Calculated properties

* unsupported (111) nanosheet comprising 2 cationic layers of m-ZrO2 (P21/c), 4 O replaced by 2 F apiece on each surface per 49 Å² cell: HSE06 on r²SCAN+rVV10 geometries (remark: this method missed its lab check; the k-mesh can miss a band edge) bulk-referenced ionization potential (average of the two surfaces) 10.89 eV
* unsupported (100) nanosheet comprising 8 cationic layers of t-HfO2 (P42/nmc), both surfaces with 1 × (2 F in place of one O) per 37 Å² cell each, indexed to a 3.6 Å × 3.6 Å × 5.2 Å cell: one-shot HSE06 on r²SCAN+rVV10 orbitals and geometries (remark: not checked against measurements; it may have no barrier to the lower form; only metastable; the k-mesh can miss a band edge) ionisation energy on the higher-vacuum-level side 9.72 eV, E_vac − E_VBM at the surface with the lower E_vac 9.09 eV, χ (face with higher E_vac) 3.77 eV, electron affinity relative to the lower of the film's two vacuum levels 3.14 eV, theoretical bandgap energy (counting any surface states) 5.95 eV